Simulation summary

* GaSb (F4̄3m), under uniaxial tension along [210], all other stress components relaxed: DFT-PBEsol (remark: the same calculation in r2SCAN missed its lab check) theoretical tensile strength, taken at the first true-stress peak 8.42 GPa
* Ru (P6₃/mmc), ordered alloy with Cr substituting for 1 of 16 Ru atoms, neutral Ru₁₅Cr supercell, space group P6̄m2, uniaxial tension along [0001], all other stress components relaxed: DFT-PBEsol (remark: not checked against measurements; earlier instabilities weren't tested; the pure host has one before its peak) theoretical tensile strength, taken at the first true-stress peak 44.9 GPa, ε_eng at peak tensile stress 11 %, relative change in ideal tensile strength (ITS) compared with the undoped material -5.7 %
* Rh (Fm3̄m), under uniaxial tension along [221], all other stress components relaxed: DFT-r2SCAN (remark: this method missed its lab check; in r2SCAN an instability sets in before the peak) theoretical tensile strength, taken at the first true-stress peak 23.5 GPa, normalised ideal strength σid/E 0.051
* Mo (Im3̄m), ordered alloy with Ca substituting for 1 of 16 Mo atoms, neutral Mo₁₅Ca supercell, space group Pm-3m, uniaxial tension along [100], transverse stresses relaxed: DFT-PBEsol (remark: not checked against measurements; earlier instabilities weren't tested) theoretical tensile strength, taken at the first true-stress peak 25.0 GPa, ε_eng at peak tensile stress 12.5 %, relative change in ideal tensile strength (ITS) compared with the undoped material -17.0 %
* Hf (P6₃/mmc), under uniaxial tension along [101̄0], all other stress components relaxed: DFT-PBEsol (remark: the same calculation in r2SCAN missed its lab check; in r2SCAN an instability sets in before the peak) theoretical tensile strength, taken at the first true-stress peak 12.8 GPa
* O in an interstitial site at the Σ5 (210)[001] symmetric tilt grain boundary of fcc Cu, one O atom per 0.14 nm² of GB area, tension normal to the GB at 0 K, lateral lattice parameters fixed, 30-site bicrystal, minimum width 3.6 Å, GB spacing 12 Å: DFT-PBEsol (remark: not checked against measurements; less sure, as a step didn't converge; a rearranged structure's, as it gave way in part first, so it may depend much on the loading steps; usually a few % past an instability) ideal tensile strength σ_max (peak normal stress) 15.5 GPa
* BN (P6₃/mmc), hexagonal layered structure stretched along [21̄1̄0], all other stress components relaxed: HSE06 on r²SCAN+rVV10 geometries (remark: the same calculation in r2SCAN+rVV10 missed its lab check; in r2SCAN+rVV10 an instability sets in before the peak) intrinsic tensile strength (estimate at the r2SCAN+rVV10 peak-stress strain) 124.4 GPa
* Σ3 (111)[1-10] symmetric tilt grain boundary in fluorite CoSi2, tensile test perpendicular to the GB plane at 0 K with fixed in-plane lattice parameters, 30-site bicrystal 3.8 Å wide at its narrowest, GBs 15 Å apart, E_cut = 450 eV: DFT-r2SCAN (remark: not checked against measurements; a lower structure of the boundary may exist; the cell has a further fault beside this boundary; usually a few % past an instability) ideal tensile strength σ_max (peak normal stress) 28.7 GPa
* KTaO3 (Pm-3m), cubic perovskite structure, in tension along [100], other stresses relaxed: RPBE (remark: the same calculation in r2SCAN missed its lab check; in r2SCAN an instability sets in before the peak) theoretical tensile strength, taken at the first true-stress peak 26.6 GPa
* the Σ3 (112)[1-10] symmetric tilt grain boundary in CsCl-type NiAl, pulled along its normal at 0 K with the lateral lattice held, 44-site bicrystal 4.0 Å across at its narrowest with boundaries 13 Å apart, 450 eV cutoff: DFT-r2SCAN (remark: not checked against measurements; usually a few % past an instability) ideal tensile strength σ_max (peak normal stress) 25.3 GPa
* TiO₂ (I4₁/amd), anatase, pulled along [100] with all other stresses relaxed to zero: RPBE (remark: the same calculation in r2SCAN missed its lab check; in r2SCAN an instability sets in before the peak) theoretical tensile strength, taken at the first true-stress peak 17.9 GPa
* MoS2 (P63/mmc), 2H polytype, in tension along [10-10], other stresses relaxed: optB88-vdW (remark: the same calculation in r2SCAN+rVV10 missed its lab check) theoretical tensile strength, taken at the first true-stress peak 24.1 GPa